DFT results

[r2SCAN meta-GGA] tetragonal GeO2, Fe_i defect: distance from the Fe atom to its nearest neighbour, O (charge +3) = 1.82 Å, distance from the Fe atom to its nearest neighbour, O (charge +1) = 1.84 Å